Simulation summary

ZrTaC2 (Pmmn) by MACE-MPA-0 (machine-learned potential) → average volume per atom 12.0 Å^3/atom
PtAgCu (P3m1) by DFT (LDA) → computed bandgap 0.00 eV
rhombohedral TiBaO3, under biaxial strain of +1.6% in the (11-20) plane by BEEF-vdW → computed E_g (direct) 3.283 eV; vs measured: unstrained TiBaO3 (tetragonal, P4mm): smallest direct gap = 3.13 eV (single crystal, 298 K, from k^2 extrapolation, optical absorption edge)
Cu2Al3 (I4/mmm), at 4 GPa by DFT (r2SCAN) → lowest zone-centre optic mode frequency (negative when imaginary) 116.9 1/cm